Calculated properties

B2 TiRu, under uniaxial strain of -4.5% in the [111] direction, other dimensions fixed; SevenNet-l3i5 (machine-learned potential); strain-induced change in total energy: 31.81 meV per atom; axial stress under uniaxial loading (tensile positive): -15.99 GPa
CdPb2S3 (#71), ε_biax = +1.6% in the (001) plane, all other strains zero; DFT (r2SCAN); strain-induced change in total energy: 5.460 meV per atom; avg. in-plane stress (+ = tension): 2.145 GPa
CdSnS2 (#12), +2.4% (001) biaxial strain; DFT (PBEsol); strain-induced change in total energy: 8.619 meV per atom; avg. in-plane stress (+ = tension): 2.587 GPa
MgZn2O3 (#156), +2% (0001) biaxial strain; DFT (PBEsol); strain-induced change in total energy: 7.062 meV per atom; avg. in-plane stress (+ = tension): 4.880 GPa
K4IBrCl2F4 (#38), ε_biax = -4.5% in the (001) plane, all other strains zero; rev-vdW-DF2; strain-induced change in total energy: 19.36 meV per atom; avg. in-plane stress (+ = tension): -3.195 GPa
HfSe3 (#11), -1.5% (001) biaxial strain; HSE06+D3(BJ); strain-induced change in total energy: 5.221 meV per atom
beta-V2O5, [100] axis strained uniaxially by -1.2%; rVV10; strain-induced change in total energy: 0.819 meV per atom; axial stress under uniaxial loading (tensile positive): -1.909 GPa
Au2In2Sb (#164), [11-20] axis strained uniaxially by -3%; DFT (PBEsol) (remark: doubtful: a reported test of magnetic order or of stability may not show what is said of it); strain-induced change in total energy: -0.431 meV per atom